DFT results

DFT-PBEsol gives a Mg2Y3Au2AgIn(110) slab [Amm2, No. 38] (7.7 Å thin film) a surface energy σ of 1.29 J/m2.
DFT-HSE06 gives a (11-20) film of TiAgIn (roughly 9 Å in thickness, outermost Ag sites occupied by Au) an electron work function of 4.59 eV.
DFT-PBEsol predicts that Y2Ta2C3 [C2/m] (remark: without LO-TO splitting) has a maximum zone-center phonon frequency (no LO-TO splitting) of 666 1/cm.
DFT-r2SCAN predicts that GaBP2 [P-4m2] has a length of lattice vector a of 3.487 angstrom and a unit-cell parameter c of 5.143 angstrom.